Q: What does DLPNO-CCSD(T)/CBS//B3LYP-D4 plus ωB97M-V/SMD solvation give for the oxidative attack of H2O2 on the Si–Si bond of SiF3–SiH3 (a cluster representing silicon) in water (3 further explicit waters, etchant at 1 mol/L, multistep oxidation) (remark: this method missed its lab check; in ωB97M-V/SMD it lies below a neighboring minimum, so is no barrier from that side)?
A: The ΔG(separated reactants → TS2) at 25 °C (H transfer) is 43.0 kJ/mol.

Task: estimate the LAK on r2SCAN geometries result for a Ga atom (bonded to 4 O at 1.80 to 1.85 Å) in amorphous InGaZnO4 of low density (5.53 g/cm³) (defect-free, quenched sample 7) (remark: such values missed their lab check; a learned potential made the glass).
Answer: ⁷¹Ga quadrupole coupling C_Q (eQV_zz/h) 15.0 MHz

Q: What does r2SCAN+rVV10//rev-vdW-DF2 give for Mo((CH3)3CNH2)(NH2) adsorbed on Mo/N-terminated β-Mo2N(001) (remark: the same calculation in rev-vdW-DF2 missed its lab check)?
A: The E_form using solid Mo and CH4, NH3 and H2 gases as references is 1.75 eV.

Task: estimate the HSE06 on r2SCAN geometries result for an O atom (bonded to 3 Ga; 3.43 Å from the defect) at an O vacancy (charge +2; the missing O was bonded to 3 Ga; nearest metals Ga at 2.4 Å, Ga at 2.4 Å, Ga at 3.0 Å, Ga at 3.2 Å and Ga at 3.5 Å) in a-Ga2O3 (remark: such values missed their lab check; a learned potential made the glass; includes a lasting rearrangement of the glass).
Answer: ¹⁷O quadrupole coupling constant (C_Q) 6.17 MHz

Task: estimate the r2SCAN+rVV10 result for a slab model of the tetragonal HfO2 (110) surface (P42/nmc, free-standing, 6 cation layers) (indexed on a 3.6 × 3.6 × 5.2 Å cell, with 4 H2O taken up on each face per 26 Å² cell) (remark: not checked against measurements).
Answer: surface stress f along the 5.04 Å cell axis (f > 0 for tension) -0.86 N/m, surface stress perpendicular to the 5.04 Å cell edge (tensile positive) 0.50 N/m and abs. shear surface stress (along the 5.04 Å cell axis) 0.16 N/m

Q: What does r2SCAN+rVV10 give for a proton bound to O at the 180° domain wall on (11-20) in R3c LiTaO3 (the Y wall, charge +1, defect at (0.625, 0.875, 0.25) of the non-polar parent's rhombohedral cell, one defect per 81 Å² of wall) (remark: the defect changes its form as the wall passes)?
A: The shortest bond length of H at its most favourable position at the domain wall is 0.99 Å, the QB(H), lowest-energy site at the wall is 0.60 e, the distance from H to its nearest bonded neighbor in the preferred domain is 0.99 Å and the Bader atomic charge of H in the domain where it is most stable is 0.61 e.

Q: What does HSE06 give for polar orthorhombic Hf0.5Zr0.5O2 (space group Pca2_1) with 6.25% of the cations replaced by Sc and 6.25% by Ta (stress-free, one quasi-random Hf14Zr14Sc2Ta2O64 cell, single domain, axis 1 the long one and 3 along the polarization as counted from fluorite) (remark: not checked against measurements)?
A: The second-order elastic constant C44 is 93 GPa, the second-order elastic constant C55 is 85 GPa and the second-order elastic constant C66 is 127 GPa.

Q: What does r2SCAN give for amorphous indium gallium zinc oxide (In:Ga:Zn = 2:1:1 in atomic ratio) with interstitial fluorine (charge -1, as a fluoride ion, with F bonded to Ga at 2.03 Å, In at 2.31 Å, Zn at 2.32 Å) (remark: a learned potential made the glass)?
A: The highest local vibrational mode frequency of the defect (harmonic, frozen host) is 348 cm-1 and the Bader partial charge on that fluorine is -0.81 e.

Q: What does ωB97M-V//ωB97X-D3(BJ) give for the gas-phase ion-pair formation e⁻ + GaF3(OMe2) → GaF2(OMe2)⁺ + F⁻ + e⁻ (remark: not checked against measurements)?
A: The reaction threshold energy from thermochemistry at 0 K is 9.24 eV.

Q: What does PBEsol (partly with r2SCAN force constants) + T-matrix and Boltzmann transport give for P(N) in wurtzite indium nitride (space group P63mc) (neutral, 1e20 defects/cm³) (remark: the same calculation in r2SCAN missed its lab check; the host's gap nearly or wholly closes in this functional)?
A: The average phonon-defect scattering rate at 0.5 THz due to the mass difference only is 0.00047 ns⁻¹, the average phonon-defect scattering rate at 1 THz due to the mass difference only is 0.0074 ns⁻¹, the average phonon-defect scattering rate at 1.5 THz due to the mass difference only is 0.038 ns⁻¹, the average phonon-defect scattering rate at 2 THz due to the mass difference only is 0.14 ns⁻¹, the average phonon-defect scattering rate at 3 THz due to the mass difference only is 0.68 ns⁻¹ and the average phonon-defect scattering rate at 4 THz due to the mass difference only is 0.44 ns⁻¹.

Q: What does PBEsol ΔSCF on r2SCAN+rVV10 geometries give for an Al atom (in C2H6Al; bonded to 2 C, and to 4 W of the surface) of the adsorbed product of the step AlMe3 → AlMe2* + Me* on pristine W(110) (coverage 0.88 per nm²) (remark: not checked against measurements; the product may have lower forms)?
A: The core-level Al 2p3/2 binding-energy shift (relative to Al bonded to 3 C in gaseous AlMe3, after adding the adsorbate-free surface's work function) is -2.15 eV.

Q: What does r2SCAN+rVV10 give for Cr on W's site in 2H-WS2 (space group P63/mmc)?
A: The number of singly occupied orbitals in the 0 charge state is 0.0, the number of singly occupied orbitals in the -1 charge state is 1 and the m_loc(Cr), q = -1, PAW-sphere projection is 1.45 Bohr magnetons.